## tetragonal lithium gallium disulfide [I-42d]
r2SCAN results
computed energy band gap: 3.6 eV
experiment: LiGaS2 (Pna21): band gap = 4.15 eV

## hexagonal Al3InO3N2 [P6_3mc]
r2SCAN results
magnetization M: 0.0 μ_B/atom